HSE run on Ga3PN2 in Cmc21, fixed Ga3AsN2 cell finished: mean distance to the closest neighbouring atom = 2.055 Å, avg. NN distance at the P site (4 neighbors) = 2.355 Å
SevenNet-l3i5 (machine-learned potential) run on LaLuAg2Cu2Zn6 in Imm2, (010) in-plane biaxial strain of +1.6% finished: volume per atom = 18.2 A^3/atom
r2SCAN+SOC run on Ir-Ag-Sn compound IrAgSn4 in P4/mmm finished: D(E) averaged from about 0.4 eV below to about 0.4 eV above EF = 0.402 states/eV per atom
MACE-MPA-0+D3(BJ) (machine-learned potential) run on CdZn3O4 in R-3m finished: compression modulus = 173 GPa
LDA run on cesium tin antimonide (Cs2SnSb2) in Ibam finished: volume per atom = 44.1 A^3/atom
GGA-PBEsol run on GeSn6C in P3m1, +2.4% biaxial strain in the (0001) plane finished: volume per atom = 29.1 A^3/atom
HSE run on Y-Zr-Fe-Al compound YZrFeAl3 in R3m (remark: doubtful; without LO-TO splitting) finished: highest Γ-point phonon frequency = 409 cm^-1
HSE06+D3(BJ) run on P4Se3 in Pnma finished: ΔEf = -0.01 eV atom⁻¹
LDA (VWN) run on K-Na-Cd-Bi compound KNaCd2Bi2 in P4mm, fixed KNaMg2Bi2 cell finished: computed band gap Eg = 0.00 eV
r²SCAN run on Ca2ZnO2Br2 in C2/m finished: average electron effective mass = 0.38 m₀
HSE run on lanthanum ruthenium carbide (La2RuC) in Immm (remark: doubtful: it includes the strain energy of another functional's geometry) finished: ΔEf = -0.26 eV atom⁻¹
r2SCAN+D3(BJ) run on Rb2Na4Ag2SO3 in Pm (remark: doubtful: it includes the strain energy of another functional's geometry) finished: enthalpy of mixing ΔH_mix from the Pnnm end members RbNa2AgO2 and RbNa2AgS2 = 19.43 meV/atom
LDA (VWN) run on iron aluminum silicide (Fe3Al2Si) in P-3m1 finished: D(E) averaged from about 0.2 eV below to about 0.2 eV above EF = 1.003 states/eV per atom, maximum spin magnetic moment on a single atom = 0.000 Bohr magnetons
HSE run on tantalum cobalt silicide (TaCoSi) in F-43m finished: highest phonon frequency at q = 0 for the cell used in the calculation = 384.5 cm^-1
PET-OMAD-S (machine-learned potential) run on cubic K2SiH6 in Fm-3m finished: wavenumber of the lowest-lying optical phonon at the Brillouin zone centre (negative if imaginary) = 128.3 cm^-1
GGA-PBEsol run on Ti2TaC3 in P-3m1 (remark: without LO-TO splitting) finished: highest Γ-point phonon frequency = 677 cm^-1
HSE06+D3(BJ) run on titanium platinum sulfide (TiPt2S6) in C2/m finished: volume per atom = 18.5 A^3/atom
r2SCAN+rVV10 run on Li4BaSb2 in R-3m finished: average electron effective mass = 0.40 m₀
HSE run on Pt2AgGa in P4/mmm finished: D(E) averaged from about 0.2 eV below to about 0.2 eV above EF = 0.178 states/eV per atom, avg. Fermi velocity vF = 12.61 10⁵ m/s, Hill-averaged shear modulus GH = 57.75 GPa, E_VRH = 155.4 GPa, elastic stiffness coefficient c11 = 276.8 GPa, elastic stiffness coefficient c12 = 101.3 GPa
TASK run on AgAlSiO4 in I-4 finished: computed smallest direct gap = 4.301 eV
PET-OMat-S (machine-learned potential) run on hafnium nickel arsenide (HfNiAs) in P63/mmc finished: wavenumber of the lowest-lying optical phonon at the Brillouin zone centre (negative if imaginary) = 91.37 cm^-1
PET-OMAD-S (machine-learned potential) run on Au-Ag-In compound AuAgIn4 in P4/mmm (remark: without LO-TO splitting) finished: highest Γ-point phonon frequency = 148 cm^-1
OFR2 run on Y3Lu3Al2O2 in Fmmm finished: volume per atom = 19.8 A^3/atom
HISS run on SrTiP2O8 in C2/m, fixed SrHfP2O8 cell finished: computed smallest direct gap = 4.980 eV